[r2SCAN on HSE06 geometries] zinc-blende GaAs (space group F-43m), interstitial H, charge 0, spin 1/2, about C3v symmetry, nucleus: As with 1 H at 1.71 Å and 3 Ga at 2.42 Å, with the most spin (remark: this charge is never the stable one; the isotropic part lacks core polarization; in a test radical the isotropic part was over 25% off the all-electron value): ⁷⁵As isotropic hyperfine coupling constant a_iso = 204 MHz, b(⁷⁵As) (anisotropic hf term, A∥ = a + 2b) = 129 MHz